Calculated properties

Within r²SCAN, tetragonal O₃SnSr (I4/mcm, no. 140) (remark: doubtful) is found to have a hole mass (harmonic mean over directions) of 1.799 m_e.

AlBN2 (P-4m2) (-1% biaxial strain in the (110) plane) was studied in PBEsol, where its hole mass (harmonic mean over directions) equals 0.708 m_e, its energy relative to the unstrained cell equals 2.429 meV/atom and its mean in-plane stress, positive in tension equals -4.720 GPa.